Simulation summary

formula & symmetry & system & method & remark & S 2p XPS chemical shift vs. S on the P site (q = +1) [eV] \\
\hline
zinc-blende GaP & F-43m & S on P's site next to a vacancy of Ga, charge -2, atom: S with 3 Ga at 2.35 Å, part of the defect & PBEsol ΔSCF on r2SCAN geometries & such values missed their lab check, which had only other elements; one k-point can split like atoms by about 0.3 eV & -1.36 \\